{"formula": "initially bare hexagonal La₂O₃(0001) after adsorption of 7.5 HBr per nm²", "case": "removal of one surface atom as LaBr3(g), 1.20 nm² slab cell", "xc": "r²SCAN+rVV10", "remark": "not checked against measurements; a rebuilt layer, which a real surface needn't reach; an upper bound", "removal energy (at the easiest site found, with any ligands taken from the surface) [eV]": 6.99}
{"formula": "hydroxylated monoclinic ZrO₂ (001) surface with 7.5 bridging OH/nm², after uptake of 3.7 HF/nm²", "case": "removal of one surface atom as H2O(g), 1.07 nm² slab cell", "xc": "RPBE//r²SCAN+rVV10", "remark": "not checked against measurements; an upper bound", "removal energy (at the easiest site found, with any ligands taken from the surface) [eV]": 0.45}
{"formula": "Ge(100)-(2×1):H (one H per dimer atom) with 18.8 O per nm² adsorbed", "case": "removal of one surface atom as GeO(g), 1.28 nm² slab cell", "xc": "RPBE//r²SCAN+rVV10", "remark": "not checked against measurements; a rebuilt layer, which a real surface needn't reach; an upper bound", "removal energy (at the easiest site found, with any ligands taken from the surface) [eV]": 3.02}
{"formula": "Si(111) with a full OH monolayer on the surface Si atoms, after 5.2 nm⁻² of the OH have been replaced by Cl", "case": "removal of one surface atom as SiCl(g), 1.15 nm² slab cell", "xc": "RPBE//r²SCAN+rVV10", "remark": "not checked against measurements; an upper bound", "removal energy (at the easiest site found, with any ligands taken from the surface) [eV]": 4.91}
{"formula": "Ru(10-10) surface carrying 1.1 adsorbed hydrogen atoms per nm², with no termination before adsorption", "case": "removal of one surface atom as Ru(g), 0.92 nm² slab cell", "xc": "RPBE//r²SCAN+rVV10", "remark": "not checked against measurements; an upper bound; its electronic state is in doubt; r2SCAN+rVV10's magnetism here may be an artefact", "removal energy (at the easiest site found, with any ligands taken from the surface) [eV]": 6.98}
{"formula": "initially bare GaAs(110), after adsorbing 0.7 HCl per nm²", "case": "removal of one surface atom as GaCl(g), 1.35 nm² cell", "xc": "HSE06//r²SCAN+rVV10", "remark": "not checked against measurements; an upper bound", "removal energy (at the easiest site found, with any ligands taken from the surface) [eV]": 2.41}
{"formula": "Cl-for-OH exchanged GaN(10-10) at 6.1 per nm², with one OH on each top Ga and one H on each top N before the exchange", "case": "removal of one surface atom as GaCl3(g), 0.99 nm² slab cell", "xc": "r²SCAN+rVV10", "remark": "not checked against measurements; an upper bound", "removal energy (at the easiest site found, with any ligands taken from the surface) [eV]": 6.16}
{"formula": "AlN (0001) face bearing NH₃ on one in four first-layer Al atoms and NH₂ on all the others, once it has adsorbed 1.0 HCl/nm²", "case": "removal of one surface atom as NH3(g), 1.00 nm² slab cell", "xc": "HSE06//r²SCAN+rVV10", "remark": "not checked against measurements; a rebuilt layer, which a real surface needn't reach; an upper bound; the polar slab has an unscreened field", "removal energy (at the easiest site found, with any ligands taken from the surface) [eV]": 1.59}